Compound, Symmetry, Case, Theory, Remark, Result
"PH3 on the chlorinated monoclinic HfO2 (-111) surface (Cl: 2.3 terminal, 6.9 bridging per nm²)", -, "molecular adsorbate, areal density 0.76 nm⁻²", rev-vdW-DF2//r2SCAN+rVV10, not checked against measurements, adsorption energy (negative if bound) -0.22 eV
2-atom Ag cluster on the bare TiN(100) surface, -, lowest-energy non-flat-lying structure, r2SCAN+rVV10, -, shortest Ag-Ag distance within the cluster 2.53 Å; shortest distance to a surface N atom 2.18 Å; net Bader charge on the cluster -0.19 e; net Hirshfeld spin moment on the cluster 0.0 μB; adhesion energy against the free cluster frozen in this shape (positive if bound) 1.44 eV
orthorhombic ZrPtGe, "Pnma, #62", "r²SCAN geometry, b < a < c setting", r2SCAN + Boltzmann transport with a constant relaxation time, "this method missed its lab check on Hall coefficients for a constant mean free path; its Fermi surface is small, so slight doping could change this greatly", ordinary weak-field Hall coefficient at 295 K (negative if electron-like) (field along a) -215 ×10⁻¹⁰ m³/C; ordinary weak-field Hall coefficient at 295 K (negative if electron-like) (field along b) 40.5 ×10⁻¹⁰ m³/C; ordinary weak-field Hall coefficient at 295 K (negative if electron-like) (field along c) 120 ×10⁻¹⁰ m³/C; ordinary weak-field Hall coefficient at 295 K (negative if electron-like) (averaged over directions) -18.3 ×10⁻¹⁰ m³/C
bare Mo(110), -, "surface Mo atom (bonded to 10 Mo, and to Cl of the adsorbate; 0.1 Å above the adsorbate-free surface's top heavy atom) beside intact adsorbed HCl, coverage 0.89 per nm²", r2SCAN ΔSCF on r2SCAN+rVV10 geometries, "at best metastable, as a reacted form is lower", "core-level Mo 3d5/2 binding energy (from the Fermi level, calibrated to one measured line) 227.77 eV; core-level Mo 3d5/2 binding-energy shift (relative to the substrate's own line) -0.12 eV; initial-state part of the Mo 3d5/2 shift (relative to the substrate's own line) 0.03 eV; final-state (screening) part of the Mo 3d5/2 shift (relative to the substrate's own line) -0.15 eV"
gas-phase reaction TiI(OMe)3 → TiI(OMe)2 + OMe, -, -, ωB97M-V//PBE0-D3(BJ), "not checked against measurements; unsure, as CCSD(T) disagrees", bond dissociation enthalpy at 298 K 369.3 kJ/mol; Gibbs energy of reaction at 298 K and 1 bar 316 kJ/mol; Gibbs energy of reaction at 500 K and 1 bar 278 kJ/mol; Gibbs energy of reaction at 700 K and 1 bar 240 kJ/mol
amorphous oxide with a metal composition of In:Ga:Zn = 1:3:2, -, "O atom (bonded to 1 In and 2 Ga; 3.94 Å from the defect) at interstitial H (charge -1; as a hydroxyl; nearest metals Ga at 2.4 Å, Ga at 2.4 Å, In at 2.6 Å, In at 2.6 Å and Ga at 3.0 Å)", r2SCAN meta-GGA, "not checked against measurements; a learned potential made the glass; it may ionize in a larger cell; metals trap two of the electrons, and in HSE06 such forms are almost never as stable as charge +1; without the cell's charged background, about 0.2 eV higher per unit of positive charge; with the core hole its sign may differ", initial-state O 1s binding-energy shift (relative to its element's mean in the defect-free film) 0.23 eV; initial-state O 1s binding-energy shift (relative to the same atom without the defect) 0.10 eV
clean (110) facet of W, -, "reaction HfCpCl3 → Hf(C5H5)Cl2* + Cl* (HfCpCl3 = trichloro(cyclopentadienyl)hafnium) at a full inhibitor layer of aniline (bound by aniline → C6H6N* + ½ H2; 2.0 per nm²), less one molecule per cell,, surface cell area 1.48 nm²", rev-vdW-DF2//r2SCAN+rVV10, not checked against measurements, reaction energy (from the separated reactants to the adsorbed products) -2.46 eV
OH-terminated α-cristobalite SiO2(101) (4.9 single silanols/nm²), -, "etch step (*NH)(*O)2SiF + HF(g) → (*O)2SiF2···*NH2 (HF adding across the Si-N back bond; NH in place of one of the site's O neighbours), 1.63 nm² supercell", r2SCAN+rVV10, -, zero-point correction to the activation barrier (from the adsorbed state) -0.07 eV; zero-point correction to the transition-state energy (relative to the separated reactants) 0.02 eV; zero-point correction to the adsorption energy before reaction 0.09 eV; zero-point correction to the reaction energy (from the separated reactants to the product) 0.16 eV
monoclinic HfO2(010) between Mo(110) electrodes with 5.6 more O per nm², -, Hf atom (bonded to 6 O at 2.02 to 2.19 Å and 1 Mo at 3.65 Å; 2.0 Å from the defect's centre; 3.1 Å into the monoclinic HfO2(010) from the electrode's outer plane) at an O vacancy (1.9 Å into the monoclinic HfO2(010) from the electrode's outer plane) in a stack, r2SCAN ΔSCF, atoms' shifts narrowly missed their lab check; one small model of the interface; the oxide's binding energies are probably too high, "difference of the Hf 4f binding energy from that of gaseous HfF4 (the solid's counted from the Fermi level, and the gas's from the vacuum level) -8.93 eV"
beta-SiC, -, "P_i, charge +5, defect conc. 1E20 cm-3, w/o free-carrier scattering", HSE06 (partly with r2SCAN force constants) + T-matrix and Boltzmann transport, the same calculation in r2SCAN missed its lab check on dopants that give free carriers; the defect's scattering is probably a little low; may not be converged in the phonon mesh, lattice thermal conductivity at 200 K 418 W/(m K); lattice thermal conductivity at 400 K 203 W/(m K); lattice thermal conductivity at 600 K 140 W/(m K)
LiNbO3, R3c, "LiNbO3-type structure, in tension along [0001], other stresses relaxed", DFT (PBEsol), not checked against measurements; in r2SCAN an instability sets in before the peak, engineering tensile strain at the peak stress 20 %
"tetragonal Hf0.5Zr0.5O2:Ce (P42/nmc, Ce at 37.5% of cations)", -, "zero pressure, one Ce12Hf10Zr10O64 SQS", r2SCAN meta-GGA, the tetragonal cell has distorted in this method, shortest edge of the pseudocubic cell 5.218 Å; middle edge of the pseudocubic cell 5.240 Å; longest edge of the pseudocubic cell 5.326 Å
single gas-phase pair of neutral Co and Ir atoms, -, "lowest potential curve found, separated-atom asymptote set to zero", scalar-relativistic PBE0, not checked against measurements, interaction energy (0.35 Å apart) 7421.4 eV; interaction energy (0.4 Å apart) 5012.0 eV; interaction energy (0.45 Å apart) 3504.6 eV; interaction energy (0.5 Å apart) 2517.6 eV; interaction energy (0.6 Å apart) 1346.6 eV; interaction energy (0.7 Å apart) 728.4 eV
single gas-phase pair of neutral Si and Se atoms, -, "lowest potential curve found, separated-atom asymptote set to zero", scalar-relativistic MP2, not checked against measurements, interaction energy (1.8 Å apart) -4.452 eV; interaction energy (2 Å apart) -5.645 eV
aqueous [Sn(C3H4N2)(OH)(H2O)]⁺ ion, -, "trigonal pyramidal, singlet, ligand bound by 1 ring N, protonated at ring N; ligand, in any protonation state: imidazole", ωB97M-V/SMD//B3LYP-D4 with 12 explicit outer waters, -, total intrinsic atomic orbital charge on the outer waters 0.12 e
"Si(100)-(2×1), with one Cl on each dimer atom", -, "reaction Cl* + Si2H6 → H* + SiH2(SiH3)Cl, 1.18 nm² cell", HSE06-D3(BJ)//r2SCAN+rVV10, "r2SCAN+rVV10 missed its lab check on barriers; a lower, reacted state exists", activation barrier (from the adsorbed state) 1.53 eV
abstraction reaction MoF5 + H → MoF4 + HF in the gas phase, -, -, transition-state theory with Eckart tunneling on PBE0-D3(BJ)//ωB97X-D3(BJ), not checked against measurements, "log10 of the rate constant in cm³ molecule⁻¹ s⁻¹ (100 °C, high-pressure limit) -15.6; log10 of the rate constant in cm³ molecule⁻¹ s⁻¹ (200 °C, high-pressure limit) -14.6; log10 of the rate constant in cm³ molecule⁻¹ s⁻¹ (300 °C, high-pressure limit) -14.0; log10 of the rate constant in cm³ molecule⁻¹ s⁻¹ (400 °C, high-pressure limit) -13.5"
hexagonal Ru, "P6_3/mmc, #194", "H_i, ground-state configuration, H adjacent to 6 Ru, H2 gas as the H reservoir", PBEsol on rescaled r2SCAN geometries, -, solution energy (without zero-point energy) 0.10 eV; solution energy (with zero-point energy from r2SCAN) 0.15 eV
single gas-phase pair of neutral Ni and Br atoms, -, "lowest potential curve found, separated-atom asymptote set to zero", scalar-relativistic r2SCAN, not checked against measurements, interaction energy (0.6 Å apart) 867.3 eV; interaction energy (0.7 Å apart) 504.7 eV; interaction energy (0.8 Å apart) 290.9 eV; interaction energy (0.9 Å apart) 167.1 eV; interaction energy (1 Å apart) 99.05 eV; interaction energy (1.1 Å apart) 60.21 eV
reaction star-C4* → CCC* + C* on Al-terminated γ-TiAl(110), -, star-C4: three bare carbon atoms around a fourth, harmonic transition-state theory on optB88-vdW//rev-vdW-DF2, the same calculation in rev-vdW-DF2 missed its lab check on barriers, "log10 of the forward rate constant in s⁻¹ (200 °C) 2.6; log10 of the forward rate constant in s⁻¹ (300 °C) 4.5; log10 of the forward rate constant in s⁻¹ (400 °C) 5.9; log10 of the backward rate constant in s⁻¹ (300 °C, per site at unit coverages) 0.3"
Ir(CH2CHCH2)(CO)* → Ir(CO)* + CH2CHCH2* over the Si-terminated (011) facet of IrSi (b < a < c), -, -, optB88-vdW//rev-vdW-DF2, the same calculation in rev-vdW-DF2 missed its lab check, activation barrier from the adsorbed reactant 0.38 eV
gas-phase dissociation Hf(NMe2)(OH) → Hf(OH) + NMe2, -, -, r2SCAN-D4//ωB97X-D3(BJ), not checked against measurements, bond dissociation energy at 0 K 3.63 eV
gaseous BCl2(NEt2), -, name: dichloro(diethylamino)borane, ωB97M-V without VV10//ωB97X-D3(BJ), -, dipole moment 3.21 D
cubic TiC, "Fm-3m, #225", "Si diffusion via vacancies, on the Ti sublattice, in a pair with one Ti vacancy", RPBE on r2SCAN geometries, the same calculation in r2SCAN missed its lab check; an upper bound; a lower path may be missing, activation energy of diffusion at a fixed vacancy concentration 3.80 eV
O vacancy in amorphous In–Zn–O with a cation ratio In:Zn of 2:1, -, mean over samples, HISS + transition-state theory with r2SCAN prefactors, a learned potential made the glass; not checked against measurements, "log10 of the defect's diffusivity in cm²/s (charge +2, at 100 °C) -17.8; log10 of the defect's diffusivity in cm²/s (charge +2, at 200 °C) -14.2; log10 of the defect's diffusivity in cm²/s (charge +2, at 300 °C) -11.9; log10 of the defect's diffusivity in cm²/s (charge +2, at 400 °C) -10.2"
Si–Cl bond cleavage in Si(OH)3-Cl by HF in aqueous solution, -, "extra explicit H2O: 3, etchant: 1 mol/L, pathway: direct, no adduct", B3LYP-D4/C-PCM, this method missed its lab check, Gibbs energy rise at 25 °C (between the two points that set ωB97M-V's barrier) 50.4 kJ/mol
fifth transition state in the aqueous cleavage of the Si-O bond of SiF3-OGe(OH)3 (a cluster model of SiGe's oxide) by HF, -, "3 further explicit waters, etchant at 1 mol/L, associative path; at this point: Si-O breaks", B3LYP-D4/C-PCM, -, Si-O distance (bond to the leaving group) 2.699 Å; magnitude of the imaginary frequency 43 cm-1
gaseous Ru(EtCp)2, -, -, PBE0-D3(BJ), -, shortest Ru-C distance (centre to ligand) 2.169 Å; longest Ru-C distance (centre to ligand) 2.181 Å; intrinsic atomic orbital charge on the central Ru 0.57 e; Bader charge on the central Ru 0.61 e
CH2CHCHC adspecies on the Si termination of CoSi2(111), -, -, rev-vdW-DF2, -, net Bader charge on the adsorbate -1.32 e; work function change on adsorption (one adsorbate per 1.12 nm²) -0.65 eV; highest harmonic wavenumber of the adsorbate 3049 cm-1
monoclinic HfO2(001) on amorphous SiO2, -, Si atom (bonded to 4 O at 1.61 to 1.64 Å; 5.7 Å into the amorphous SiO2 from the interface) in a stack, HSE06 hybrid DFT, one small model of the interface, intrinsic-atomic-orbital (IAO) charge of Si (ground state) 1.86 e
layer of adsorbed NH3 on silicon-terminated TiSi2 (111) with the C54 structure (Strukturbericht), -, supercell area of 1.36 nm², rev-vdW-DF2, "the surface itself rearranges; a forced packing, past saturation", work function (5.9 per nm²) 2.48 eV; mean Bader charge per adsorbate (5.9 per nm²) -0.07 e
"Mg:HfO2 in the antipolar Pbca phase, 3.12 cation% Mg, with compensating V_O on 1.56% of O sites", -, "epitaxial constraint: polar phase (001), biaxial strain +3%, orientation of lowest energy for this phase, 1 SQS, Hf31MgO63", r2SCAN meta-GGA, not checked against measurements, shortest edge of the pseudocubic cell 4.898 Å; middle edge of the pseudocubic cell 5.178 Å; longest edge of the pseudocubic cell 5.396 Å